GW (G0W0@LDA) predicts that zinc-blende ZnS in F-43m, #216 (biaxially strained by +2% in the (001) plane, cell otherwise fixed) has a calculated bandgap of 3.1 eV. In experiments on unstrained ZnS (sphalerite, F-43m), the band gap is 3.6 eV.